Simulation summary

gallium phosphide, phosphorus–gallium divacancy, charge +2, spin 1, about Cs symmetry, nucleus: P with 4 Ga at 2.36 to 2.37 Å, 3.89 Å from the atom with the most spin, mean of 2 alike / DFT-HSE06 (remark: the isotropic part lacks core polarization) / principal ³¹P hyperfine value (smallest in size) 10.0 MHz / principal ³¹P hyperfine value (middle in size) 10.6 MHz / principal ³¹P hyperfine value (largest in size) 33.5 MHz
α-alumina (space group R-3c), C dopant on an O site, charge -2, no free-carrier scattering, 1e20 defects/cm³ / r2SCAN + T-matrix and Boltzmann transport (remark: this method missed its lab check on dopants that give free carriers; the defect's scattering is probably a little low; the change in the bonds probably reaches beyond the atoms calculated) / mean phonon-defect scattering rate (2 THz) 0.41 ns⁻¹ / mean phonon-defect scattering rate (3 THz) 2.1 ns⁻¹ / mean phonon-defect scattering rate (4 THz) 7.4 ns⁻¹ / mean phonon-defect scattering rate (6 THz) 110 ns⁻¹ / mean phonon-defect scattering rate (8 THz) 140 ns⁻¹ / mean phonon-defect scattering rate (12 THz) 170 ns⁻¹
P impurity at the fcc Ir Σ9 (221)[1-10] symmetric tilt GB, 1.13 solute atoms per nm² / RPBE (remark: the same calculation in r2SCAN missed its lab check) / segregation energy from its most stable site in bulk Ir (negative if bound) (most stable site) -1.92 eV
electron-impact cracking of ZrOF gas to ZrF⁺ + O + 2e⁻ / PBE0-D3(BJ)//ωB97X-D3(BJ) (remark: not checked against measurements) / thermochemical threshold energy at 0 K 14.30 eV
gaseous MnO2, name: manganese dioxide / PBE0-D3(BJ)//ωB97X-D3(BJ) (remark: the double hybrid and the other functionals disagree) / vertical ionization energy 10.41 eV
the intermediate in the aqueous cleavage of the Ge-Si bond of Ge(SiH3)(OH)2-SiH3 (a cluster model of SiGe) by two HF, 3 further explicit waters, etchant at 1 mol/L, its parts already together, direct path with no adduct; at this point: with the bond broken and a new group on the center / ωB97M-V/SMD//B3LYP-D4 / intrinsic atomic orbital charge on the central Ge 1.38 e / intrinsic atomic orbital charge on the leaving Si -0.24 e / Ge-F Wiberg bond order (new bond) 0.61
the aqueous equilibrium [Ru(NH3)4(H2O)2]²⁺ ⇌ [Ru(NH3)4(OH)(H2O)]⁺ + H⁺ / ωB97M-V/SMD//B3LYP-D4 with no outer waters and a literature proton hydration energy (remark: this method missed its lab check; the method's mean absolute error on like measurements is 4.1 log units) / pKa at 25 °C 13.4 / standard Gibbs energy of reaction at 25 °C 76.6 kJ/mol
gaseous ZrFCl3⁺, doublet, cation of: trichlorofluorozirconium / ωB97X-D3(BJ) / zero-point energy 0.155 eV / lowest harmonic wavenumber 64 cm-1 / highest harmonic wavenumber 748 cm-1
Al(N(CH3)2) adsorbed on Al/Ni-terminated NiAl(110) precovered with 7.5 Cl per nm², 0.94 nm² cell / rev-vdW-DF2 (remark: this method missed its lab check on clean surfaces) / formation energy (against Al(s), CH4(g), NH3(g) and H2(g)) 0.13 eV / change in adsorption energy from the clean surface (positive if weaker) -0.51 eV
reaction Al(Me-amd)(CH3)2* → Al(Me-amd)(CH3)* + CH3* on Ru(10-11), Me-amd: N,N'-dimethylacetamidinate / harmonic transition-state theory on r2SCAN+rVV10//rev-vdW-DF2 (remark: the same calculation in rev-vdW-DF2 missed its lab check on barriers; the saddle is mainly another motion than the bond's breaking) / log10 of the forward rate constant in s⁻¹ (200 °C) 11.6 / log10 of the forward rate constant in s⁻¹ (300 °C) 11.8 / log10 of the forward rate constant in s⁻¹ (400 °C) 11.9 / log10 of the backward rate constant in s⁻¹ (300 °C, per site at unit coverages) 3.2 / log10 of the reaction probability per collision from the gas (300 °C) 0.0
HZO (space group Cmmm), B dopant on an O site, on the 4j site with 2 Hf + 1 Zr neighbours at a mean 2.10 Å / DFT-r2SCAN / distance from the B atom to its nearest neighbour, O (charge +5) 1.38 Å / displacement of the B atom from the lattice site (charge +5) 2.37 Å / distance from the B atom to its nearest neighbour, Zr (charge -3) 2.13 Å / displacement of the B atom from the lattice site (charge -3) 0.71 Å
P in place of one W atom 2.2 Å below the W(110) surface / BEEF-vdW on rescaled rev-vdW-DF2 geometries (remark: the same calculation in rev-vdW-DF2 missed its lab check on pure metals) / substitution energy (P taken from gaseous PH3 minus 3/2 H2, W returned to solid W) 1.37 eV / segregation energy (from the like site 4.4 Å deep, negative if this site is favored) 0.18 eV